Crystal	Space group	Functional	Result
Bi8La4Zn3	No. 121	r²SCAN+rVV10	density of electronic states at ε_F 0.26 per eV per atom
Cl6SnU	No. 163	r²SCAN+U	electron effective mass for density of states calculations 8.7 m_0; effective density of states in the conduction band at room temperature 6.4e+20 cm^-3; energy distance to the next-lowest conduction band with the same spin orientation 0.00 eV; spin splitting between the conduction band edges 1.01 eV; m_h 1.3 m_0; m_h* (DOS) 0.88 m_0
PtZn4	No. 229	r2SCAN	optical reflectivity R at 450 nm 63 %; optical reflectivity R at 550 nm 68 %; optical reflectivity R at 633 nm 63 %; optical reflectivity R at 650 nm 62 %
AcNaO8S2	No. 2	HSE06	calculated smallest direct gap 7.83 eV; calculated electronic band gap E_g with SOC included 7.79 eV; calculated lowest direct bandgap including spin-orbit interaction 7.83 eV
C7H11Cl3O	No. 2	r²SCAN+rVV10	enthalpy of formation -0.27 eV per atom
Ba2MgO6Sb	No. 225	HSE06	calculated energy gap for one spin direction 5.23 eV
Ag9In2Zn	No. 123	r2SCAN	5p-projected electron count per In site in the occupied bands 2.6; occupied In 5p band center relative to the Fermi level -3.37 eV
MnPV	No. 189	r2SCAN	stiffness coefficient c11 301 GPa; stiffness coefficient c12 74.0 GPa; stiffness coefficient c13 108 GPa; stiffness coefficient c33 283 GPa; stiffness coefficient c44 131 GPa
Ag2Ga8Ir	No. 12	r2SCAN	enthalpy of formation -0.10 eV per atom
Gd3NbO7	No. 7	r2SCAN	calculated smallest direct gap 3.31 eV
Cu2MoBr6	C2/m	HSE06	calculated band gap 0.19 eV
Cu3S2F2	P21/c	HSE06	calculated smallest direct gap 1.28 eV
C6H8N4	No. 33	r²SCAN+rVV10	minimum H–N interatomic distance 1.01 Å; minimum C–H interatomic distance 1.08 Å; minimum C–N interatomic distance 1.30 Å
As2C3Sc8	No. 12	r2SCAN	net magnetization 0.17 μB per atom
Cu4RhY	No. 216	r2SCAN	closest Cu–Cu contact distance 2.44 Å; minimum Rh–Cu interatomic distance 2.89 Å; minimum Y–Cu interatomic distance 2.89 Å
CaMg3Pd	No. 62	r2SCAN	small-sphere absorption in water over the 400–700 nm range 34 μm²/μm³; small-sphere absorption in water over the 700–1350 nm range 2.1 μm²/μm³
Lu5Rh3	No. 193	r2SCAN	D_calc 11.4 g/cm³
Ba2GaInSe5	No. 36	r²SCAN+rVV10	mean Bader effective charge Q_B of Ba 1.45 e; mean Bader effective charge Q_B of In 1.22 e; mean Bader effective charge Q_B of Ga 1.06 e; mean Bader effective charge Q_B of Se -1.04 e
Ba4SrF10	I4/m	r2SCAN	enthalpy of formation -4.19 eV per atom
CmPd3	Pm-3m	r2SCAN	imaginary dielectric function ε_2 (interband only) at 3 eV 21; imaginary dielectric function ε_2 (interband only) at 5 eV 13
C30H22F10N2O4	No. 2	r²SCAN+rVV10	E_hull 320 meV atom⁻¹; E_coh per atom 5.04 eV per atom; D_calc 1.67 g/cm³
Cs3F8Pa	No. 139	r2SCAN	E_hull 0.0 meV atom⁻¹; E_coh per atom 4.93 eV per atom; D_calc 4.86 g/cm³; SOC-corrected formation energy -3.647 eV per atom
O7Pt2Tl2 pyrochlore	-	HSE06	calculated band gap 1.93 eV
Ag2Cl6PdSr	No. 1	r²SCAN+rVV10	electron effective mass for density of states calculations 5.1 m_0; effective density of states in the conduction band at room temperature 2.9e+20 cm^-3; energy distance from the lowest conduction band to the next 2.05 eV; m_h 3.6 m_0; m_h* (DOS) 6.8 m_0; N_v at room temperature 4.5e+20 cm^-3